Computed values

| formula | space group | case | method | remark | result |
|---|---|---|---|---|---|
| 413 MAX phase AlTi4N3 | - | r2SCAN lattice parameters and atomic positions | PBEsol | - | ⟨vF⟩ 3.02 ×10⁵ m/s |
| gamma-TiCu | - | - | PBEsol + Boltzmann transport | the same calculation in r2SCAN missed its lab check | ρa(673 K), phonon-limited 36.3 μΩ cm; electrical resistivity due to phonon scattering at 673 K, current along c 48.8 μΩ cm; ρph,avg at 673 K (average over directions) 39.7 μΩ cm |
| reaction of [Ba(H2O)9]²⁺ with NO3⁻ in water to give [Ba(NO3)(H2O)8]⁺ and H2O | - | ligand, in any protonation state: nitrate | PBE0-D3(BJ)/SMD//B3LYP-D4 with no outer waters | the same calculation in ωB97M-V/SMD missed its lab check; the method's mean absolute error on like measurements is 8.8 log units | common logarithm of the equilibrium binding constant at 25 °C -0.3 |
| parallel GaSe homobilayer undergoing a sliding-induced stacking transition from AbbA BccB to AbbA CaaC | - | stacking listed bottom to top, anions in uppercase | rev-vdW-DF2 | not checked against measurements; sensitive to the choice of valence shells | binding energy between the layers 15.57 meV Å⁻²; activation energy for interlayer sliding 14.39 meV per unit cell; sliding barrier per area ΔE/A 1.161 meV Å⁻²; ideal interlayer shear strength 267 MPa |
| adsorbed SiO on Si-terminated NiSi2(111) | - | - | RPBE//rev-vdW-DF2 | the same calculation in rev-vdW-DF2 missed its lab check on binding energies | harmonic ΔG_ads at 200 °C, 10 Pa -0.87 eV; harmonic ΔG_ads at 300 °C, 10 Pa -0.62 eV; harmonic ΔG_ads at 400 °C, 10 Pa -0.37 eV |
| gaseous ICl2 | - | name: iodine dichloride | PBE0-D3(BJ)//ωB97X-D3(BJ) | not checked against measurements | vertical IP 10.02 eV; IE_ad 9.05 eV; electron affinity (vertical) 3.49 eV; AEA 4.33 eV; vertical detachment energy of the anion 4.41 eV |
| Ca-substituted perovskite SrTiO3 (4 Ca on Sr sites per 8 formula units) | - | one quasi-random cell, (111) film at 0% biaxial strain, space group P1, pseudocubic axes a ≤ b ≤ c, single domain at 0 K and fixed strain | PBEsol | the same calculation in r2SCAN+rVV10 missed its lab check; the perovskite cell's tilts and polarity may come from its cation order; a very soft mode makes the permittivity uncertain normal to the film; the cell is polar, so this may be a frozen ferroelectric's response; omits the quantum motion that keeps real SrTiO3 non-polar | mean static dielectric constant ε0 200; static dielectric constant perpendicular to the film 173; zero-frequency relative permittivity along a 173; static dielectric constant along b 384; static dielectric constant along c 43.1 |
| gaseous AlEtCl2 | - | name: dichloro(ethyl)aluminium | binary-encounter-Bethe (BEB) theory on Hartree-Fock orbitals with an ωB97M-V threshold | not checked against measurements | electron-impact TICS at 12 eV 0.186 Å²; electron-impact TICS at 15 eV 1.50 Å²; electron-impact TICS at 20 eV 5.01 Å²; electron-impact TICS at 30 eV 9.73 Å²; electron-impact TICS at 50 eV 13.5 Å²; electron-impact TICS at 70 eV 14.1 Å² |
| complex of substitutional C_B and a neighboring H adatom in an isolated h-BN monolayer | - | - | HSE06 | such sites, shapes and spins missed their lab check | dNN(C–H), q = +1 1.14 Å; Bader charge on C (q = +1) 1.06 e; dNN(H–C), q = +1 1.14 Å; Bader charge on H (q = +1) 0.12 e; total spin magnetisation (q = 0) 0.0 Bohr magnetons; dNN(C–H), q = 0 1.10 Å |
| bare W(110) | - | reaction [CH3O3S]* + Hf(NMe2)4 → NMe2* + [CH3O3S]Hf(NMe2)3* (Hf(NMe2)4 = tetrakis(dimethylamido)hafnium) at a full inhibitor layer of methanesulfonic acid (bound by MeSO3H → CH3SO3* + ½ H2; 6.1 per nm²), less one molecule per cell,, 1.48 nm² cell, gas at 10 Pa | transition-state theory on optB88-vdW//r2SCAN+rVV10 | not checked against measurements; a lower path may exist; an unconfirmed saddle; its electronic state is in doubt; with estimated vibrations | log k (base 10, k in s⁻¹) for the surface reaction from the adsorbed state at 250 °C -13.0 |
| reaction MoCp(CO)2(NO)* → Mo(CO)2(NO)* + (Cp)* on Mo(110) precovered with 11.4 H per nm² | - | cell cross-section 1.75 nm^2 | rev-vdW-DF2 | this method missed its lab check on clean surfaces' barriers; an adsorbed state may be short-lived; DFT didn't follow the whole path | transition-state energy relative to the adsorbed reactant 4.31 eV |
| otherwise H-covered Si(110) | - | reaction Si2H6(g) → SiH3* + SiH3* (dissociative adsorption) at two bonded surface atoms (bare Si and bare Si), 1.25 nm² cell | transition-state theory on r2SCAN+rVV10 | this method missed its lab check on barriers | lg(r/s⁻¹) per free surface site, gas → TS, 1 Torr, 400 °C 2.3; lg(r/s⁻¹) per free surface site, gas → TS, 1 Torr, 600 °C 2.2; lg(r/s⁻¹) per free surface site, gas → TS, 1 Torr, 800 °C 2.2; lg(r/s⁻¹) per free surface site, gas → TS, 1 Torr, 1000 °C 2.2; base-10 logarithm of the rate constant (s⁻¹) at 400 °C, with the adsorbed state as the initial state 10.0; base-10 logarithm of the rate constant (s⁻¹) at 600 °C, with the adsorbed state as the initial state 10.5 |
| HfZrO4 | Pc | F on O's site next to interstitial H, polar orthorhombic phase, Hf and Zr in alternate (001) planes, charge -1, spin 1/2, on the O site with 1 Hf and 2 Zr at a mean 2.11 Å, about C1 symmetry, nucleus: H with 2 Zr at 2.04 to 2.16 Å, 1 Hf at 2.05 Å, 1 F at 2.10 Å and 3 O at 2.24 to 2.32 Å, part of the defect, 2.16 Å from the atom with the most spin | HSE06 | this charge is never the stable one | isotropic hyperfine constant a of the ¹H nucleus -19.4 MHz; electron–nuclear dipolar coupling A_dip of ¹H (A∥ = A_iso + 2A_dip) -5.01 MHz; spin density integrated over the atom's Voronoi cell 0.070 electrons; local s-channel spin population (PAW-sphere projection) -0.005 electrons; l = 1 component of the spin population in the atom's PAW sphere 0.001 electrons |
| one Mo atom on free-standing pristine monolayer 1T-PtSe2 | - | where it lands, in a periodic sheet of 48 atoms | r2SCAN+rVV10 | the spin state depends on the k-mesh | highest occupied molecular orbital (HOMO) energy with respect to the vacuum on the atom's side of the sheet -4.66 eV; ε_LUMO relative to E_vac on the atom's side -4.25 eV |
| overlayer of Cl atoms on C49-TiSi2(021) (Si termination, a < c < b) | - | cell cross-section 1.36 nm^2 | rev-vdW-DF2 | not checked against measurements; the surface itself rearranges; may be far too high, as forms that rebuild the surface were set aside | mean formation energy per adsorbate at 12.5 per nm², against Cl2(g) -1.70 eV |
| single gas-phase pair of neutral Pd and Lu atoms | - | most stable electronic state found within the spin-unrestricted approach | scalar-relativistic r2SCAN | - | ⟨S**2⟩ at r = 0.8 Å 3.75; ⟨S**2⟩ at r = 0.9 Å 3.75; ⟨S**2⟩ at r = 1 Å 0.77; ⟨S**2⟩ at r = 1.1 Å 0.76; ⟨S**2⟩ at r = 1.2 Å 0.77; ⟨S**2⟩ at r = 1.3 Å 0.81 |
| Me-amd/CoAl(110) (Al/Co-terminated) | - | 1.6 nm² cell, Me-amd: N,N'-dimethylacetamidinate | RPBE//rev-vdW-DF2 | not checked against measurements | Ē_f per adsorbate (θ = 0.6 nm⁻², zero of energy: CH4(g), NH3(g), H2(g)) 4.87 eV; Ē_f per adsorbate (θ = 1.9 nm⁻², zero of energy: CH4(g), NH3(g), H2(g)) 5.01 eV; Ē_f per adsorbate (θ = 2.5 nm⁻², zero of energy: CH4(g), NH3(g), H2(g)) 5.11 eV; Ē_f per adsorbate (θ = 3.1 nm⁻², zero of energy: CH4(g), NH3(g), H2(g)) 5.46 eV; Ē_f per adsorbate (θ = 3.8 nm⁻², zero of energy: CH4(g), NH3(g), H2(g)) 5.93 eV |
| dissociative electron ionisation of an isolated MoF4Cl molecule giving neutral MoF4, Cl⁺ and 2 outgoing electrons | - | - | B2GP-PLYP-D3(BJ)//ωB97X-D3(BJ) | not checked against measurements | thermochemical onset at 0 K 15.57 eV |
| amorphous InGaZnO_x (In/Ga/Zn molar ratio 2/3/1) | - | Ga atom (neighbours O at 1.81, 1.82, 1.86 and 2.00 Å; nearest metal Ga at 3.14 Å; 2.42 Å from the defect) at interstitial H (charge +1; as a hydroxyl; nearest metals Ga at 2.4 Å, Zn at 2.8 Å, In at 2.8 Å, In at 3.4 Å and In at 3.5 Å) | LAK ΔSCF on r2SCAN geometries | not checked against measurements; a learned potential made the glass; without the cell's charged background, about 0.2 eV higher per unit of positive charge | Ga 2p binding energy relative to the average for gallium in the defect-free film 0.48 eV |
| CH3CH2I* dissociation to CH2CH2I* and H* on the Ru(0001) surface with 1.9 preadsorbed EtCp ligands per nm² | - | cell cross-section 1.59 nm^2 | optB88-vdW//rev-vdW-DF2 | the same calculation in rev-vdW-DF2 missed its lab check on clean surfaces' barriers; any barrier to entering the layer is left out; the saddle is mainly another motion than the bond's breaking; a reactant or product has no intact minimum; further bonds break past the saddle | transition-state energy relative to the gas-phase reactant -1.21 eV |
| Si–C bond cleavage in the low-k organosilicate cluster model Si(OSiH3)3–CH3 by F⁻ with NH4⁺ in aqueous solution | - | extra explicit H2O: 3, etchant: 1 mol/L, preassociated, mechanism: associative, path: alternative to lowest found | r2SCAN-D4/SMD//B3LYP-D4 | this method missed its lab check | Gibbs energy of activation at 25 °C taken as the largest increase from the reactants or any preceding minimum 169.2 kJ mol⁻¹ |
| gaseous NiH(acac) | - | name: (acetylacetonato)hydridonickel | ωB97M-V//ωB97X-D3(BJ) | not checked against measurements; spin-contaminated | vertical IP 8.81 eV |
| N-doped amorphous In-Ga-O (one N_O, In:Ga = 1:5) | - | Ga–O bond distances of 1.80, 1.85 and 1.95 Å at this oxygen site before the defect is introduced | r2SCAN | a learned potential made the glass; not checked against measurements, and a related check on crystals missed; the RPA puts such levels lower in energy; one site in one model | (+1/-1) charge transition level below the CBM 1.19 eV |
| AlMeCl2 adsorbed on fluorinated α-Al2O3(0001), with 15.3 bridging F per nm² | - | 0.73 intact molecules per nm² | RPBE-D3//r2SCAN+rVV10 | not checked against measurements; counts from the monomer, though the vapour can be largely dimers | adsorption energy, defined as E(adsorbate/surface) − E(surface) − E(free adsorbate) -0.36 eV |